DFT results

HSE06 on r2SCAN geometries run on In-Ga-Zn oxide (amorphous, 3:2:1 metal atomic ratio), In atom (bonded to 5 O; 3.86 Å from the defect) at an O vacancy holding one H (charge +1; as H on metal; the missing O was bonded to 2 In, 1 Ga and 1 Zn; nearest metals In at 2.0 Å, In at 2.1 Å, Ga at 2.7 Å, Zn at 2.9 Å and Zn at 3.0 Å) (remark: such values missed their lab check, which had only other elements; a learned potential made the glass) finished: ¹¹⁵In NMR quadrupolar coupling parameter C_Q = 234 MHz
r2SCAN run on amorphous In-Ga-O with In:Ga = 1:1, In atom (bonded to 6 O; 3.64 Å from the defect) at an O vacancy with one H 3.2 Å away (charge -1; as H on metal; the missing O was bonded to 1 In and 2 Ga; the metals nearest to the vacant site are In at 1.7 Å, Ga at 1.7 Å, Ga at 2.2 Å, Ga at 2.6 Å and Ga at 3.5 Å) (remark: such values missed their lab check, which had only other elements; a learned potential made the glass; metals trap two of the electrons, and in HSE06 such forms are almost never as stable as charge +1; includes a lasting rearrangement of the glass) finished: ¹¹⁵In NMR quadrupolar coupling parameter C_Q = 308 MHz, EFG asymmetry parameter η = 0.29
r2SCAN run on In-Ga-Zn oxide (amorphous, 10:1:1 metal atomic ratio), In atom (with a share of the trapped electrons; neighbours O at 2.15, 2.17 and 2.22 Å; nearest metal In at 2.98 Å; 1.74 Å from the defect) at an O vacancy holding one H (charge -1; as H on metal; the missing O was bonded to 4 In; nearest metals In at 1.7 Å, In at 1.9 Å, In at 2.6 Å, In at 2.6 Å and In at 4.0 Å) (remark: such values missed their lab check, which had only other elements; a learned potential made the glass; it may ionize in a larger cell; metals trap two of the electrons, and in HSE06 such forms are almost never as stable as charge +1) finished: ¹¹⁵In NMR quadrupolar coupling parameter C_Q = -279 MHz, EFG asymmetry parameter η = 0.65
LAK on r2SCAN geometries run on In2O3 with an amorphous structure, In atom (bonded to 6 O; 3.53 Å from the defect) at an O vacancy (charge 0; the missing O was bonded to 4 In; nearest metals In at 2.0 Å, In at 2.2 Å, In at 2.5 Å, In at 2.5 Å and In at 3.4 Å) (remark: such values missed their lab check, which had only other elements; a learned potential made the glass; it may ionize in a larger cell) finished: ¹¹⁵In NMR quadrupolar coupling parameter C_Q = -196 MHz
LAK on r2SCAN geometries run on amorphous In-Zn oxide (In:Zn = 2:1), In atom (bonded to 6 O; 3.96 Å from the defect) at an O vacancy (charge +2; the missing O was bonded to 3 In; nearest metals In at 2.1 Å, In at 2.5 Å, In at 2.8 Å, Zn at 3.0 Å and Zn at 3.3 Å) (remark: such values missed their lab check, which had only other elements; a learned potential made the glass; includes a lasting rearrangement of the glass) finished: ¹¹⁵In NMR quadrupolar coupling parameter C_Q = 303 MHz
LAK on r2SCAN geometries run on amorphous In-Zn-O with In:Zn = 5:1, In atom (bonded to 5 O; 2.91 Å from the defect) at interstitial H (charge -1; as H on metal; nearest metals In at 1.9 Å, In at 2.0 Å, In at 2.9 Å, In at 3.1 Å and In at 3.3 Å) (remark: such values missed their lab check, which had only other elements; a learned potential made the glass; usually not the lowest form at this charge; includes a lasting rearrangement of the glass; the sign means little, as η is near 1) finished: ¹¹⁵In NMR quadrupolar coupling parameter C_Q = -175 MHz
r2SCAN with semicore states run on amorphous In-Ga-O with In:Ga = 2:1, In atom (bonded to 6 O at 2.06 to 2.34 Å), defect-free, quenched sample 7 (remark: such values missed their lab check, which had only other elements; a learned potential made the glass) finished: ¹¹⁵In NMR quadrupolar coupling parameter C_Q = -331 MHz
HSE06 on r2SCAN geometries run on amorphous In-Ga-O with In:Ga = 3:1, In atom (bonded to 5 O and 1 H; to 6 O without the defect; 1.93 Å from the defect) at an O vacancy holding two H (charge 0; as two H on metals; the missing O was bonded to 4 In; nearest metals In at 2.2 Å, In at 2.2 Å, In at 2.2 Å, In at 2.4 Å and In at 3.7 Å) (remark: such values missed their lab check, which had only other elements; a learned potential made the glass) finished: ¹¹⁵In NMR quadrupolar coupling parameter C_Q = 129 MHz
HSE06 on r2SCAN geometries run on In-Ga-Zn oxide (amorphous, 5:1:3 metal atomic ratio), In atom (bonded to 5 O; 3.75 Å from the defect) at interstitial H (charge -1; as H on metal; nearest metals Zn at 1.7 Å, In at 1.9 Å, Zn at 2.6 Å, In at 3.2 Å and In at 3.3 Å) (remark: such values missed their lab check, which had only other elements; a learned potential made the glass; usually not the lowest form at this charge; includes a lasting rearrangement of the glass) finished: ¹¹⁵In NMR quadrupolar coupling parameter C_Q = -392 MHz
r2SCAN run on In-Ga-Zn oxide (amorphous, 1:3:6 metal atomic ratio), In atom (bonded to 5 O and 1 H; to 5 O without the defect; 2.23 Å from the defect) at interstitial H (charge -1; as H on metal; nearest metals Zn at 1.6 Å, In at 2.2 Å, Zn at 2.6 Å, Ga at 2.7 Å and Ga at 3.1 Å) (remark: such values missed their lab check, which had only other elements; a learned potential made the glass; usually not the lowest form at this charge; includes a lasting rearrangement of the glass) finished: ¹¹⁵In NMR quadrupolar coupling parameter C_Q = 173 MHz, EFG asymmetry parameter η = 0.47
LAK on r2SCAN geometries run on amorphous In-Ga-O with In:Ga = 1:2, In atom (with a share of the trapped electrons; neighbours O at 2.09, 2.12, 2.14 and 2.60 Å; nearest metal Ga at 2.54 Å; 3.17 Å from the defect) at interstitial H (charge -1; as a hydroxyl; nearest metals Ga at 2.5 Å, In at 2.7 Å, Ga at 3.1 Å, In at 3.2 Å and Ga at 3.2 Å) (remark: such values missed their lab check, which had only other elements; a learned potential made the glass; the structure isn't a minimum in HSE06; metals trap two of the electrons, and in HSE06 such forms are almost never as stable as charge +1; includes a lasting rearrangement of the glass) finished: ¹¹⁵In NMR quadrupolar coupling parameter C_Q = 299 MHz, EFG asymmetry parameter η = 0.57
LAK on r2SCAN geometries run on amorphous In-Ga-O with In:Ga = 1:5, In atom (bonded to 5 O at 2.08 to 2.13 Å), defect-free, quenched sample 7 (remark: such values missed their lab check, which had only other elements; a learned potential made the glass) finished: ¹¹⁵In NMR quadrupolar coupling parameter C_Q = 158 MHz
LAK on r2SCAN geometries run on In-Ga-Zn oxide (amorphous, 5:1:6 metal atomic ratio), In atom (bonded to 5 O at 2.05 to 2.17 Å), defect-free, quenched sample 5 (remark: such values missed their lab check, which had only other elements; a learned potential made the glass) finished: ¹¹⁵In NMR quadrupolar coupling parameter C_Q = 204 MHz